{"compound": "Ni₂LaAs₂", "space_group": "P4/nmm, #129", "system": "under biaxial strain of -2.4% in the (001) plane", "method": "PBE", "mean atomic volume [Å³ per atom]": 16.9}
{"compound": "ordered Mg₀.₅Cd₀.₅S", "space_group": "P3m1, #156", "system": "in the MgCdSe₂ lattice", "method": "r2SCAN", "theoretical lowest direct bandgap [eV]": 1.962}
{"compound": "NbScSr₂O₆", "space_group": "P4/mmm, #123", "method": "PBEsol", "remark": "doubtful", "average electron effective mass [m0]": 0.42}
{"compound": "NiBr₂ (nickelous bromide)", "system": "sheet", "method": "PBEsol", "electron affinity (EA) [eV]": 5.16}
{"compound": "SiIn", "space_group": "I4̄m2, #119", "system": "external pressure of 1.5 GPa", "method": "PW91", "density of electronic states g(E) within roughly 0.2 eV on either side of the Fermi level [states/eV per atom]": 0.509, "mean carrier speed at the Fermi energy [10⁵ m/s]": 10.08}
{"compound": "ZnSe (zinc monoselenide)", "space_group": "P6₃/mmc, #194", "method": "PBE+D4", "formation energy per atom [eV atom⁻¹]": -0.42, "experiment": "ZnSe (F-43m): formation enthalpy -163 kJ/mol (298 K)"}
{"compound": "HfZrTi2Mo2N6", "space_group": "Pm", "method": "PET-OMAD-S (machine-learned potential)", "mean atomic volume [Å³ per atom]": 10.3}
{"compound": "SiSn", "space_group": "Fm-3m", "method": "GFN1-xTB (tight binding)", "mean atomic volume [Å³ per atom]": 19.6}
{"compound": "Zn₂MgO₃", "space_group": "Cm, #8", "system": "uniaxial [100] strain of +0.8%", "method": "LDA", "mh* (harmonic average over directions) [m0]": 0.672}
{"compound": "ordered MgGe₀.₅Si₀.₅N₂", "space_group": "Pc, #7", "system": "uniaxial [010] strain of +1.5%", "method": "PBE", "average electron effective mass [m0]": 0.29}
{"compound": "Ni₂Pd", "space_group": "P3̄m1, #164", "method": "PBEsol", "remark": "without LO-TO splitting", "top zone-centre optical mode [cm^-1]": 274}
{"compound": "TaNb5N6", "space_group": "P-6m2", "system": "+1.2% biaxial strain in the (0001) plane", "method": "PBE", "density of electronic states g(E) within roughly 0.4 eV on either side of the Fermi level [states/eV per atom]": 0.226, "E_strained − E_unstrained [meV per atom]": 6.520, "mean biaxial stress (tension positive) [GPa]": 8.197}